Computed values

PBE predicts that the lanthanum osmium boride LaOs3B2 in P6/mmm has a density of 14.48 g/cm³, an energy above competing phases of 119 meV/atom, a cohesive energy of 7.24 eV/atom and a states at Fermi level of 0.60 per eV per atom.